Simulation summary

[DFT-PBE] YNiAl4 (space group Cmcm, No. 63): mass per unit volume = 4.08 g cm⁻³, formation energy with respect to competing phases = -12 meV per atom, crystal binding energy relative to isolated atoms = 4.34 eV atom⁻¹, Fermi-level density of states = 0.35 per eV per atom